{"formula": "Ti4Pt4GeSi3", "sg": "R3m", "case": "neutral Ti vacancy (VTi) (site 1 of 4), 36-atom supercell", "xc": "r²SCAN", "mean radial displacement of the defect's first coordination shell (positive outward) [Å]": -0.061, "largest atomic shift in the host crystal [Å]": 0.081}
{"formula": "Sc2NiGa", "sg": "P4/mmm", "case": "neutral Ni vacancy, 32-atom cell", "xc": "r²SCAN", "mean radial displacement of the defect's first coordination shell (positive outward) [Å]": -0.023, "largest atomic shift in the host crystal [Å]": 0.076}
{"formula": "Ti6Ir7Al16", "sg": "Fm-3m", "case": "neutral Ir vacancy (VIr) (site 1 of 2), 29-atom supercell", "xc": "r²SCAN", "mean radial displacement of the defect's first coordination shell (positive outward) [Å]": -0.015, "largest atomic shift in the host crystal [Å]": 0.032}
{"formula": "LaZrAs", "sg": "P4/nmm", "case": "neutral Zr vacancy (VZr), 24-atom supercell", "xc": "r²SCAN", "mean radial displacement of the defect's first coordination shell (positive outward) [Å]": -0.048, "largest atomic shift in the host crystal [Å]": 0.248}
{"formula": "In4P2AsSb", "sg": "Pm", "case": "neutral P vacancy (VP) (site 4 of 4), 32-atom supercell", "xc": "r²SCAN", "mean radial displacement of the defect's first coordination shell (positive outward) [Å]": -0.103, "largest atomic shift in the host crystal [Å]": 0.699}
{"formula": "MgZnCo4S8", "sg": "F-43m", "case": "neutral S vacancy (VS) (next to 3 Co and 1 Mg), 28-atom supercell", "xc": "r²SCAN", "mean radial displacement of the defect's first coordination shell (positive outward) [Å]": -0.102, "largest atomic shift in the host crystal [Å]": 0.418}
{"formula": "La2Pt3InSi4", "sg": "P-4m2", "case": "neutral Pt antisite on the Si site (PtSi) (site 2 of 3), 30-atom supercell", "xc": "r²SCAN", "mean radial displacement of the defect's first coordination shell (positive outward) [Å]": 0.181, "largest atomic shift in the host crystal [Å]": 0.184}
{"formula": "CsLaIn2Br6", "sg": "R3", "case": "neutral La antisite on the In site (LaIn) (site 1 of 2), 40-atom supercell", "xc": "GGA-PBEsol", "mean radial displacement of the defect's first coordination shell (positive outward) [Å]": -0.234, "largest atomic shift in the host crystal [Å]": 0.444}